Calculations on sodium hexafluoroarsenate (NaAsF$_6$) (space group R$\bar{3}$, no. 148) with PET-MAD-S 1.6 (machine-learned potential) yield a formation energy of -2.6 eV per atom.
Calculations on In3AgSn (space group Cm) with DFT-LDA (remark: doubtful: it includes the strain energy of another functional's geometry) yield a formation energy of 0.0 eV per atom.
Calculations on HgSnS$_2$ (space group R3m, no. 160) with rev-vdW-DF2 yield a formation energy of -0.3 eV per atom.
Calculations on Mn$_3$Ho$_2$B$_6$ (space group Cmmm, no. 65) with GGA-PBE yield a formation energy of -0.5 eV per atom.
With GGA-PBE, we obtain for NbTaNa$_2$O$_6$ (space group Pm, no. 6) (remark: doubtful: it includes the strain energy of another functional's geometry) a formation energy of -2.6 eV per atom.
Calculations on GaIn$_3$Ag$_3$Sb (space group Pm, no. 6) with LAK (remark: doubtful: it includes the strain energy of another functional's geometry) yield a formation energy of 0.1 eV per atom.
With DFT-LDA, we obtain for MoScLa$_2$ (space group Pmm2, no. 25) a formation energy of 0.5 eV per atom.
Calculations on VSeS (space group P$\bar{6}$m2, no. 187) with PBE+D3(BJ) yield a formation energy of -0.8 eV per atom.
With GGA-PBE, we obtain for Ge$_2$BiAsTe$_5$ (space group P3m1, no. 156) (P3m1 ordering, 10% unlike pairs) (remark: doubtful: it includes the strain energy of another functional's geometry) a formation energy of -0.1 eV per atom.
Calculations on MoCd$_2$C$_2$ (space group Imm2, no. 44) with GGA-PBE (remark: doubtful: it includes the strain energy of another functional's geometry) yield a formation energy of 1.0 eV per atom.
Calculations on SnPb3Si (space group R3m) with GGA-PBE yield a formation energy of 0.3 eV per atom.
Calculations on BiLa$_2$FeO$_6$ (space group R$\bar{3}$, no. 148) with GGA-PBE (remark: doubtful: it includes the strain energy of another functional's geometry) yield a formation energy of -2.2 eV per atom.
With GGA-PBE, we obtain for CoRh (space group R$\bar{3}$m, no. 166) a formation energy of 0.1 eV per atom.
Calculations on Ga$_3$NPAs (space group P3m1, no. 156) with DFT-LDA (remark: doubtful: it includes the strain energy of another functional's geometry) yield a formation energy of -0.2 eV per atom.
With PET-OMat-S (machine-learned potential), we obtain for AlCo$_8$Ta$_3$ (space group R3m, no. 160) a formation energy of -0.2 eV per atom.
With PBE+U, we obtain for V$_4$Sr$_3$Li$_2$O$_{13}$ (space group I4/mmm, no. 139) a formation energy of -2.7 eV per atom.